Computed values

r2SCAN+rVV10 run on Zr(NMe2)4 adsorbed on α-cristobalite SiO2(101) with 4.9 Si-CH3 per nm², coverage 0.61 per nm², intact finished: deformation energy of the surface = 0.02 eV, deformation energy of the adsorbate = 0.03 eV, interaction energy of the deformed adsorbate and surface = -0.64 eV, nonlocal dispersion term of the adsorption energy = -0.46 eV
r2SCAN+rVV10 run on otherwise saturated H/Si(001)-(2×1) surface, reaction B(CH3)3(g) → B(CH3)2* + CH3* (dissociative adsorption) at the two atoms of one dimer (bare Si and bare Si), 2.36 nm² cell finished: change in the cell's outward dipole (at the transition state, from the surface before the step) = -0.05 e Å, Hirshfeld charge of the reacting B atom (at the transition state) = 0.02 e, Hirshfeld charge of the reacting C atom (at the transition state) = -0.14 e, change in the cell's outward dipole (with the products adsorbed, from the surface before the step) = 0.35 e Å
r2SCAN+rVV10//rev-vdW-DF2 run on cyclo[C(C(C)(CH₃))CCC(CH₂)CHCH]* + O* → cyclo[C(C(C)(CH₃))CCC(CH)CHCH]* + OH* on Ru(0001) (remark: not checked against measurements) finished: reaction energy (each species adsorbed separately) = 1.17 eV
HISS run on one N atom replacing one O atom in a-InGaZnO₄ cooled at a rate of 3 K ps⁻¹, at an O site originally bonded to Ga at 1.88 Å, Zn at 2.02 Å, Zn at 2.10 Å, In at 2.29 Å (remark: a learned potential made the glass; not checked against measurements, and a related check on crystals missed; a single hole may be bound too weakly; one site in one model; includes a lasting rearrangement of the glass) finished: transition level below conduction band (+1/0) = 0.74 eV, transition level above valence band (+1/0) = 2.76 eV